According to r2SCAN+SOC, the (10-10) surface of CaPt2 (P63/mmc) (13.9 Å film) has a computed VBM–CBM gap of 0.00 eV.
According to PBEsol+DMFT, MnNi2Al3 (P4/mmm) has a computed VBM–CBM gap of 0.00 eV.
At the HSE06 level, monoclinic Mg₇In₂Ga₂(100) (C2/m, no. 12) (t_film = 10.3 Å) shows a computed VBM–CBM gap of 0.00 eV.
According to SCAN+rVV10, the (001) surface of CaGeO3 perovskite (Pnma) (5.3 Å film) has a computed VBM–CBM gap of 2.95 eV.
According to r2SCAN+SOC, the (100) surface of TiPtSi2 (Pmn21) (4.0 Å film) has a computed VBM–CBM gap of 0.00 eV.
According to rMS-RPBEl, orthorhombic Ti₅Al₃ (Fmmm, no. 69) has a computed VBM–CBM gap of 0.00 eV.
At the PBEsol level, hexagonal SrIn₅(10-10) (P6/mmm, no. 191) (t_film = 9.0 Å) shows a computed VBM–CBM gap of 0.00 eV.
According to HSE06, hexagonal Ni₃GeSi(11-20) (P-6m2, no. 187) (t_film = 5.7 Å) has a computed VBM–CBM gap of 0.00 eV.
At the PBEsol level, orthorhombic TiMo(010) (Pmmn, no. 59) (t_film = 6.7 Å) shows a computed VBM–CBM gap of 0.00 eV.
According to HSE12s, the (100) surface of GdAu2Si2 (I4/mmm) (8.5 Å film) has a computed VBM–CBM gap of 0.00 eV.
According to B3PW91, tetragonal Rb₂ZrBrCl₅ (I4mm, no. 107) has a computed VBM–CBM gap of 4.90 eV.
At the CAM-B3LYP level, SrB2SnS6 (P-1) shows a computed VBM–CBM gap of 4.96 eV.
According to HSE12s, orthorhombic Sc₂ZnN (Cmcm, no. 63) has a computed VBM–CBM gap of 0.00 eV.
According to r2SCAN, hexagonal Ru₅Pt(11-20) (P-6m2, no. 187) (t_film = 4.1 Å) has a computed VBM–CBM gap of 0.00 eV.
At the HSE06 level, the (100) surface of NaNpCO5 (Pmn21) (4.9 Å film) shows a computed VBM–CBM gap of 3.58 eV.
At the MS0 level, a thin film exposing the (001) face of Y₂NiSi₂ (around 9 Å in thickness, indices relative to the ordered structure's axes, outermost Y exchanged for La) shows a computed VBM–CBM gap of 0.00 eV.